When ZrHf3O8 in P-4m2, #115 is calculated with GGA-PBE, the effective mass of electrons is 1.05 m₀.
When ZrTiBa2O6 in P4/mmm, #123 (uniaxial strain ∥ [100]: +1%) is calculated with r²SCAN, the effective mass of electrons is 0.68 m₀.